Computed values

PBE run on Ga2CS (No. 160) finished: elastic constant C13 = 31.81 GPa, elastic constant C33 = 118.5 GPa, elastic constant C44 = 33.50 GPa
r2SCAN run on ZnCdMg2O4 (No. 156) finished: elastic constant C13 = 94.29 GPa, elastic constant C33 = 195.9 GPa, elastic constant C44 = 31.97 GPa, Poisson's ratio (Hill average) = 0.363, longitudinal speed of sound in a polycrystal = 6.055 km/s, transverse speed of sound in a polycrystal = 2.804 km/s
PBEsol run on In2ScYN4 (No. 160) finished: elastic constant C13 = 97.03 GPa, elastic constant C33 = 343.3 GPa, elastic constant C44 = 94.27 GPa, Poisson's ratio (Hill average) = 0.255
PBEsol run on ZnZrHf (No. 107) finished: elastic constant C13 = 100.3 GPa, elastic constant C33 = 132.7 GPa, elastic constant C44 = 85.63 GPa, Poisson's ratio (Hill average) = 0.318, longitudinal speed of sound in a polycrystal = 4.273 km/s, transverse speed of sound in a polycrystal = 2.207 km/s